gaseous YCl3(PMe3)⁻, doublet, anion of: trichloro(trimethylphosphine)yttrium by ωB97X-D3(BJ) => spin population on PMe₃ (Hirshfeld) 0.19